r2SCAN+rVV10 gives KBiCuBr5 (C2/c) a closest Cu–Br contact distance of 2.41 Å, a closest Bi–Br contact distance of 2.84 Å and a closest K–Br contact distance of 3.22 Å. r2SCAN gives NbMgLa₂O₆ (P2₁/c) a DOS effective mass m_d* of the conduction band of 4.2 mₑ, an electron effective density of states (Nc) at 300 K of 2.2e+20 cm⁻³, an energy offset of the next same-spin conduction band of 0.00 eV, a separation between the spin-up and spin-down conduction band minima of 0.23 eV, a hole effective mass m_p* of 5.1 mₑ and a hole DOS effective mass of 5.4 mₑ. r2SCAN+U gives β-NiC₂O₄ a bulk modulus of 69 GPa. r2SCAN gives V2WAl (P4/mmm) a DOS at E_F with SOC of 0.70 per eV per atom and an atomisation energy per atom including spin-orbit effects of 5.29 eV/atom. r2SCAN+rVV10 gives BaZr2Bi2 (I4/mmm) a Zr quadrupolar coupling magnitude of 21.0 MHz, a highest nuclear quadrupole resonance frequency of zirconium of 6.22 MHz, a V_zz(Bi) of 23.3 ×10²¹ V/m², a bismuth electric field gradient (EFG) asymmetry parameter of 0.24, a Bi quadrupolar coupling magnitude of 238 MHz and a highest nuclear quadrupole resonance frequency of bismuth of 39.4 MHz. r2SCAN predicts that Mg5Pt4Sn (P4/mmm) has an elastic shear modulus of 31.0 GPa, a Young's modulus of 84.3 GPa, a Poisson ratio of 0.36, a calculated density of 9.99 g/cm3, an inverse volume compressibility of 98.2 GPa and an A^U of 2.8. r2SCAN predicts that Pd4AuBi (C2/m) has a maximum ρλ over the transport axes of 18.6 ×10⁻¹⁶ Ω m². r2SCAN shifted to the HSE06 gap predicts that NaBi(CO3)2 (Pmc21) has a n_∞ of 1.85, an electronic part of the relative permittivity (ε_el) of 3.41, a real part of the complex refractive index at 589 nm of 1.88, a zero-frequency electronic birefringence Δn(0) of 0.175, a birefringence at a wavelength of 589 nm of 0.189 and an Abbe coefficient of 35.